First-principles data

With DFT (r2SCAN), we obtain for the (01-1) surface of CuNiF5 (space group P-1) (ending in F over F and CuNiF) an outer atoms move out from slab middle (F) of -0.03 Å. With DFT (r2SCAN), we obtain for the (012) face of monoclinic LaTaO4 (space group P21/c, no. 14) (outermost layer O, subsurface 2 O) an outer atoms move out from slab middle (O) of -0.23 Å. Calculations on the (11-20) face of ZnO (space group P63mc, no. 186) (outermost layer ZnO, subsurface ZnO) with DFT (r2SCAN) yield an outer atoms move out from slab middle (Zn) of -0.22 Å and an outer atoms move out from slab middle (O) of 0.01 Å. Calculations on the (101) surface of YSi3 (space group I4/mmm) (ending in 2 Si over Si) with DFT (r2SCAN) yield an outer atoms move out from slab middle (Si) of -0.12 Å. Calculations on the (100) face of Ga2AlN3 (space group Imm2, no. 44) (outermost layer Ga2AlN3, subsurface Ga2AlN3) with DFT (r2SCAN) yield an outer atoms move out from slab middle (N) of 0.01 Å, an outer atoms move out from slab middle (Ga) of -0.19 Å and an outer atoms move out from slab middle (Al) of -0.21 Å. With DFT (r2SCAN), we obtain for the (101) face of scheelite-type KReO4 (outermost layer K, subsurface O) an outer atoms move out from slab middle (K) of -0.22 Å. Calculations on the (010) face of Ir4ZnB3 (space group Pmmm, no. 47) (outermost layer half a layer of Ir2B, subsurface Ir2ZnB2) with DFT (r2SCAN) yield an outer atoms move out from slab middle (Ir) of -0.24 Å and an outer atoms move out from slab middle (B) of -0.72 Å. Calculations on the (10-1) surface of Sc6As5Te (space group C2/m) (ending in Sc over Sc4As5Te) with DFT (r2SCAN) yield an outer atoms move out from slab middle (Sc) of -0.17 Å. Calculations on the (10-12) surface of Ba3O2S (space group P-3m1) (ending in Ba over O) with DFT (r2SCAN) yield an outer atoms move out from slab middle (Ba) of -0.01 Å. With DFT (r2SCAN), we obtain for the (110) face of Ag2MnGeS4 (space group I-4, no. 82) (outermost layer half a layer of AgMn, subsurface S) an outer atoms move out from slab middle (Ag) of -0.94 Å and an outer atoms move out from slab middle (Mn) of -1.52 Å. With r2SCAN+rVV10, we obtain for the (001) surface of BiInTe (space group Pnma) (ending in Te over Bi, In and Te) an outer atoms move out from slab middle (Te) of 0.09 Å. Calculations on the (001) face of Sc4Pt5In (space group P4/mmm, no. 123) (outermost layer half a layer of In, subsurface Pt) with DFT (r2SCAN) yield an outer atoms move out from slab middle (In) of -0.21 Å.